Calculations on the reaction MoCl4* → MoCl3* + Cl* on Mo(110) precovered with 14.3 Zn per nm² (1.12 nm² cell) with harmonic transition-state theory on optB88-vdW//rev-vdW-DF2 (remark: the same calculation in rev-vdW-DF2 missed its lab check on clean surfaces' barriers; may be too fast, as any rise to the separated fragments isn't counted) yield a log10 k$_{fwd}$ (s⁻¹) at 200 °C of 6.6, a log10 k$_{fwd}$ (s⁻¹) at 300 °C of 7.7, a log10 k$_{fwd}$ (s⁻¹) at 400 °C of 8.5 and a log10 of the reaction probability per incident gas molecule at 300 °C of 0.0. Calculations on the reaction cyclo[C(C(CH2)2)CCHC(CH3)CHCH]* + O* → cyclo[C(C(CH)(CH2))CCHC(CH3)CHCH]* + OH* on Ru(10-15) with harmonic transition-state theory on rev-vdW-DF2 (remark: this method missed its lab check on barriers) yield a log10 of the forward rate constant in s⁻¹ at 200 °C, per site at unit coverages of -0.1, a log10 of the forward rate constant in s⁻¹ at 300 °C, per site at unit coverages of 2.2, a log10 of the forward rate constant in s⁻¹ at 400 °C, per site at unit coverages of 3.9 and a base-10 logarithm of the per-site reverse rate constant in s⁻¹ at 300 °C and unit coverages of 2.0.